* adsorbed atomic F on GaN(10-10) with all top Ga sites NH2-terminated and all top N sites H-terminated (one per site), coverage 1.01 per nm², reacted: on 1 Ga, H2N came loose from the slab, and in the surface 1 Ga-N bond opened: rev-vdW-DF2//r²SCAN+rVV10 (remark: not checked against measurements; other products may be lower) reactive adsorption energy from the gas (negative if exothermic) -2.65 eV
* second transition state in the aqueous oxidation of the Si-Si bond of Si(OH)-Si under the dimer of a nine-atom cage cut from Si(100) and capped with H (a cluster model of silicon) by H2O2, 3 further explicit waters, etchant at 1 mol/L, multistep oxidation; at this point: Si-O forms, Si-Si breaks, O-O breaks and 3 H transfers: B3LYP-D4/C-PCM length of the Si–Si bond to the leaving group 2.492 Å, imaginary-mode frequency νi (magnitude) 119 cm^-1
* buckled-dimer p(2×2) phase of the clean (100) face of germanium, reaction GeH4 → GeH3* + H*, slab cell with a surface area of 1.28 nm²: HSE06-D3(BJ)//r²SCAN+rVV10 (remark: r2SCAN+rVV10 missed its lab check on barriers; a lower path may exist) ETS − EIS, with the adsorbed state as initial state (IS) 0.74 eV, transition-state energy referenced to the reactants at infinite separation 0.23 eV
* baddeleyite-type hafnium dioxide, Si_Hf-Vac_O, q = 0, 3-coordinate O site, point group C1: HSE06 at r²SCAN's lattice average Si–O bond length over 2 bonds to the defect Si 1.711 Å
* the Al adatom on Al/Hf-terminated CrB-type HfAl(001), ideal cut: PBEsol (remark: not checked against measurements; this ideal face wouldn't be stable in equilibrium) effective formation energy for the stoichiometric composition of the bulk at 300 °C, relative to that bulk -0.17 eV
* the reaction CH3C(O)CHO* + O* → CH3C(O)CO* + OH* on Cu(111): optB88-vdW//rev-vdW-DF2 (remark: not checked against measurements) ΔE_rxn (species adsorbed separately) 0.01 eV
* H2O adsorbed on bare TiC(100), coverage 0.82 per nm², intact: rev-vdW-DF2 (remark: the same calculation in r2SCAN+rVV10 missed its lab check) adsorption energy (negative if bound) -0.61 eV
* Cl in place of one Si atom 5.1 Å below the Si/Ti-terminated Ti5Si3(0001) surface: RPBE on rescaled rev-vdW-DF2 geometries (remark: the same calculation in rev-vdW-DF2 missed its lab check on pure metals) ΔE for host + HCl(g) → host with Cl replacing one Si + ½ H2(g) + Si(s) 2.86 eV
* interstitial H in amorphous In-Ga-Zn oxide (In:Ga:Zn = 2:1:3), 162-atom sample no. 4, Fermi level at the conduction band minimum, against ½H2: HSE06 (remark: a learned potential made the glass; not checked against measurements; the trap may ionise in a larger cell) E_form at the most stable site (OH beside 2 trapped e⁻, q = -1) 0.10 eV
* AlMe2(OiPr) adsorbed on bare α-quartz SiO2(0001), closed by siloxane bridges, associative (non-dissociative) adsorption at 0.70 nm⁻²: r²SCAN+rVV10 shortest Al-O bond length between adsorbate and surface 1.96 Å, shortest O-Si bond length between adsorbate and surface 1.87 Å, largest Δd(Al-O) on adsorption 0.114 Å, largest Δd(C-O) on adsorption 0.033 Å, largest Δd(C-H) on adsorption -0.010 Å
* [WO(C2O4)(OH)2(H2O)] in aqueous solution, distorted octahedral, singlet, ligand bound by 2 carboxyl O; ligand, in any protonation state: oxalate: B3LYP-D4/C-PCM with no outer waters length of the shortest bond between W and a carboxyl O of the ligand 2.032 Å, greatest interatomic distance between tungsten and a carboxyl oxygen bonded to it 2.043 Å, W–O distance (terminal oxo) 1.703 Å, minimum tungsten–oxygen bond length to an OH ligand 1.872 Å, longest W–OH bond 1.878 Å, d(W–OH2) 2.351 Å
* Al(CH3)Br2(a) → Al(CH3)Br(a) + Br(a) on the Al-terminated (110) face of Al3Ti: r²SCAN+rVV10//rev-vdW-DF2 (remark: this method puts whole depositions too far uphill) ΔE_rxn (species adsorbed separately) 0.13 eV
* aqueous oxidation of the Si-H bond of Si(OSiH3)3-H (a cluster model of silicon's native oxide) by H2O2, microsolvated by 3 additional H2O, c(etchant) = 1 mol/L, oxidation in multiple steps: ωB97M-V/C-PCM//B3LYP-D4 (remark: this method missed its lab check; in ωB97M-V/SMD it lies below a neighboring minimum, so is no barrier from that side) ΔG‡(TS1) relative to separated reactants (Si–O formation + 2 H transfers, 25 °C) 87.7 kJ/mol
* hydrogen interstitial in a-InGaZnO4, OH species in charge state +1, O–Ga bond length 1.87 Å, O–In bond length 2.10 Å, nonbonded H···O 1.73 Å to the next O: r2SCAN (remark: a learned potential made the glass; this method's wavenumbers just missed their lab check) harmonic wavenumber of the O–H stretching mode 3120 cm^-1, O–H bond distance 0.995 Å, Bader net charge on hydrogen 0.62 e
* niobium tin carbide MAX phase, at the r2SCAN equilibrium geometry: r²SCAN + Boltzmann transport with a constant relaxation time (remark: this method missed its lab check on Hall coefficients for a constant mean free path; a component's sign depends on the scattering that is assumed) low-field ordinary Hall constant at 295 K for a field applied along the a direction (positive if hole-like) -3.38 ×10⁻¹⁰ m³/C, weak-field ordinary Hall constant at 295 K for a c-axis field (positive if hole-like) -0.254 ×10⁻¹⁰ m³/C, 295 K ordinary Hall coeff. (low field, avg. over directions, − for electrons, + for holes) -2.34 ×10⁻¹⁰ m³/C
* gas-phase dissociative electron attachment e⁻ + Y(OMe) → Y + OCH3⁻: B2GP-PLYP-D3(BJ)//ωB97X-D3(BJ) (remark: not checked against measurements; an atom's spin-orbit lowering may be too small) thermochemical onset at 0 K 3.77 eV